DFT results

Sr8Ir4CoPt3 in R3m was studied in HSE06 hybrid DFT, where its density of states within about 0.4 eV of the Fermi level equals 0.396 states/eV per atom, its spin polarisation near the Fermi level equals -11.25 % and its largest spin moment on one atom equals 2.071 μB.